Calculated properties

Crystal & Symmetry & System & Theory & Calculated bandgap [eV] \\
\hline
Cd2SSe & P3m1 & (11-20) surface, 8.4 Å film & HSE06@PBE & 2.57 \\
(11-20)-oriented In2GaPAs2 surface & P3m1 & thickness t = 8.4 Å & HSE06 hybrid DFT & 1.67 \\